DFT results

Q: What does DFT-PBEsol give for orthorhombic FeCoNiPt in No. 44?
A: The Pt–neighbour distance averaged over the 12 closest atoms is 2.595 Å.